## 3R-indium monoselenide
r2SCAN with spin–orbit coupling results
SOC-induced valence-band spin splitting: 1 meV
valence-band spin-splitting strength αv: 0.06 eV Å
conduction-band spin splitting: 0.00 meV

## La3RbF10 (space group Fm-3m, no. 225)
r2SCAN with spin–orbit coupling results
SOC-induced valence-band spin splitting: 0.00 meV
valence-band spin-splitting strength αv: 0.00 eV Å
conduction-band spin splitting: 0.00 meV
conduction band spin splitting parameter αc: 0.00 eV Å

## CaZrSe3 (space group Pnma)
r2SCAN with spin–orbit coupling results
SOC-induced valence-band spin splitting: 0.00 meV
valence-band spin-splitting strength αv: 0.00 eV Å
conduction-band spin splitting: 0.00 meV
conduction band spin splitting parameter αc: 0.00 eV Å

## PZT 75/25 (space group Pm, no. 6)
r2SCAN with spin–orbit coupling results
SOC-induced valence-band spin splitting: 13 meV
valence-band spin-splitting strength αv: 0.28 eV Å
conduction-band spin splitting: 16 meV
conduction band spin splitting parameter αc: 0.35 eV Å

## C18H12O14Y2 (space group P-1, no. 2)
r2SCAN with spin–orbit coupling results
SOC-induced valence-band spin splitting: 0.00 meV
valence-band spin-splitting strength αv: 0.00 eV Å
conduction-band spin splitting: 0.00 meV
conduction band spin splitting parameter αc: 0.00 eV Å

## C28H26N4O8 (space group P-1, no. 2)
r2SCAN with spin–orbit coupling results
SOC-induced valence-band spin splitting: 0.00 meV
valence-band spin-splitting strength αv: 0.00 eV Å
conduction-band spin splitting: 0.00 meV
conduction band spin splitting parameter αc: 0.00 eV Å

## C8H14NO7V (space group P-1)
r2SCAN with spin–orbit coupling results
SOC-induced valence-band spin splitting: 0.00 meV
valence-band spin-splitting strength αv: 0.00 eV Å
conduction-band spin splitting: 0.00 meV
conduction band spin splitting parameter αc: 0.00 eV Å

## Li3InB2O6 (space group P21/c, no. 14)
r2SCAN with spin–orbit coupling results
SOC-induced valence-band spin splitting: 0.00 meV
valence-band spin-splitting strength αv: 0.00 eV Å
conduction-band spin splitting: 0.00 meV
conduction band spin splitting parameter αc: 0.00 eV Å

## C12H12ClN3O5 (space group P-1, no. 2)
r2SCAN with spin–orbit coupling results
SOC-induced valence-band spin splitting: 0.00 meV
valence-band spin-splitting strength αv: 0.00 eV Å
conduction-band spin splitting: 0.00 meV
conduction band spin splitting parameter αc: 0.00 eV Å

## AlCaAsO (space group P63mc, no. 186)
r2SCAN with spin–orbit coupling results
SOC-induced valence-band spin splitting: 0.00 meV
conduction-band spin splitting: 0.00 meV

## BaLi2GeTeSe3 (space group Cm, no. 8)
r2SCAN with spin–orbit coupling results
SOC-induced valence-band spin splitting: 12 meV
valence-band spin-splitting strength αv: 0.22 eV Å
conduction-band spin splitting: 0.00 meV
conduction band spin splitting parameter αc: 0.13 eV Å

## BiSiTe3 (space group R-3, no. 148)
r2SCAN with spin–orbit coupling results
SOC-induced valence-band spin splitting: 0.00 meV
valence-band spin-splitting strength αv: 0.00 eV Å
conduction-band spin splitting: 0.00 meV
conduction band spin splitting parameter αc: 0.00 eV Å

## C10H10F2O4S2 (space group P-1, no. 2)
r2SCAN with spin–orbit coupling results
SOC-induced valence-band spin splitting: 0.00 meV
valence-band spin-splitting strength αv: 0.00 eV Å
conduction-band spin splitting: 0.00 meV
conduction band spin splitting parameter αc: 0.00 eV Å

## sodium tetrachloromercurate(II) (space group Cmmm, no. 65)
r2SCAN with spin–orbit coupling results
SOC-induced valence-band spin splitting: 0.00 meV
valence-band spin-splitting strength αv: 0.00 eV Å
conduction-band spin splitting: 0.00 meV
conduction band spin splitting parameter αc: 0.00 eV Å

## ScAc2K3S6 (space group C2/m, no. 12)
r2SCAN with spin–orbit coupling results
SOC-induced valence-band spin splitting: 0.00 meV
valence-band spin-splitting strength αv: 0.00 eV Å
conduction-band spin splitting: 0.00 meV
conduction band spin splitting parameter αc: 0.00 eV Å

## C10H8N2O8 (space group P21/c, no. 14)
r2SCAN with spin–orbit coupling results
SOC-induced valence-band spin splitting: 0.00 meV
valence-band spin-splitting strength αv: 0.00 eV Å
conduction-band spin splitting: 0.00 meV
conduction band spin splitting parameter αc: 0.00 eV Å

## PdLi2I6 (space group P-31m, no. 162)
r2SCAN with spin–orbit coupling results
SOC-induced valence-band spin splitting: 0.00 meV
valence-band spin-splitting strength αv: 0.00 eV Å
conduction-band spin splitting: 0.00 meV
conduction band spin splitting parameter αc: 0.00 eV Å

## PdCa2F6 (space group Cmce, no. 64)
r2SCAN with spin–orbit coupling results
SOC-induced valence-band spin splitting: 0.00 meV
valence-band spin-splitting strength αv: 0.00 eV Å
conduction-band spin splitting: 0.00 meV
conduction band spin splitting parameter αc: 0.00 eV Å

## diammonium hexafluorotitanate (space group P-3m1, no. 164)
r2SCAN with spin–orbit coupling results
SOC-induced valence-band spin splitting: 0.00 meV
valence-band spin-splitting strength αv: 0.00 eV Å
conduction-band spin splitting: 0.00 meV
conduction band spin splitting parameter αc: 0.00 eV Å

## Cs2ZrMo3O12 (space group C2/c)
r2SCAN with spin–orbit coupling results
SOC-induced valence-band spin splitting: 0.00 meV
valence-band spin-splitting strength αv: 0.00 eV Å
conduction-band spin splitting: 0.00 meV
conduction band spin splitting parameter αc: 0.00 eV Å

## AgBiO5Se (space group C2/c, no. 15)
r2SCAN with spin–orbit coupling results
SOC-induced valence-band spin splitting: 0.00 meV
valence-band spin-splitting strength αv: 0.00 eV Å
conduction-band spin splitting: 0.00 meV
conduction band spin splitting parameter αc: 0.00 eV Å

## TiSrLi2O4 (space group P3121, no. 152)
r2SCAN with spin–orbit coupling results
SOC-induced valence-band spin splitting: 0.00 meV
conduction-band spin splitting: 0.00 meV

## K2AlCO7P (space group P21/m, no. 11)
r2SCAN with spin–orbit coupling results
SOC-induced valence-band spin splitting: 0.00 meV
valence-band spin-splitting strength αv: 0.00 eV Å
conduction-band spin splitting: 0.00 meV
conduction band spin splitting parameter αc: 0.00 eV Å

## AlBa3S4Br (space group Pnma, no. 62)
r2SCAN with spin–orbit coupling results
SOC-induced valence-band spin splitting: 0.00 meV
valence-band spin-splitting strength αv: 0.00 eV Å
conduction-band spin splitting: 0.00 meV
conduction band spin splitting parameter αc: 0.00 eV Å